When high-temperature BaSiO3 is calculated with DFT (r2SCAN), the rms displacement along one axis at 298 K (Ba) is 0.101 Å, the rms displacement along one axis at 298 K (Si) is 0.082 Å and the rms displacement along one axis at 298 K (O) is 0.120 Å.
We ran r2SCAN+rVV10 on Ba4SiAs4 (space group P-43n) and found that its rms displacement along one axis at 298 K (Ba) is 0.111 Å, its rms displacement along one axis at 298 K (Si) is 0.094 Å and its rms displacement along one axis at 298 K (As) is 0.108 Å.